Crystal  Symmetry  Functional  Result
strontium calcium manganese oxide Sr₂Ca₆Mn₈O₂₃  #25  r²SCAN+U  mean Bader basin volume (Sr) 15.0 Å³; mean Bader basin volume (Ca) 11.4 Å³; mean Bader basin volume (Mn) 7.1 Å³; mean Bader basin volume (O) 11.8 Å³
calcium manganese oxide CaMn₂O₄  #11  r²SCAN+U  mean Bader basin volume (Ca) 12.7 Å³; mean Bader basin volume (Mn) 8.1 Å³; mean Bader basin volume (O) 14.4 Å³
Pd₈SbAs₂  #12  r²SCAN  mean Bader basin volume (Pd) 16.1 Å³; mean Bader basin volume (Sb) 17.7 Å³; mean Bader basin volume (As) 14.1 Å³
intermetallic Y₄ScMg  #123  r²SCAN  mean Bader basin volume (Y) 27.9 Å³; mean Bader basin volume (Sc) 34.6 Å³; mean Bader basin volume (Mg) 32.1 Å³
intermetallic MgIn₂Sn₃  #65  r²SCAN  mean Bader basin volume (Mg) 8.0 Å³; mean Bader basin volume (In) 26.4 Å³; mean Bader basin volume (Sn) 32.9 Å³
magnesium mercury telluride MgHg₂Te₃  #36  r²SCAN+rVV10  mean Bader basin volume (Mg) 7.7 Å³; mean Bader basin volume (Hg) 29.6 Å³; mean Bader basin volume (Te) 46.2 Å³
yttrium chromium titanium oxide Y₂CrTiO₆  #14  r²SCAN+U  mean Bader basin volume (Y) 12.0 Å³; mean Bader basin volume (Cr) 7.5 Å³; mean Bader basin volume (Ti) 7.8 Å³; mean Bader basin volume (O) 12.2 Å³
TaRu3P2  Pmc21  r²SCAN  mean Bader basin volume (Ta) 12.7 Å³; mean Bader basin volume (Ru) 14.4 Å³; mean Bader basin volume (P) 12.8 Å³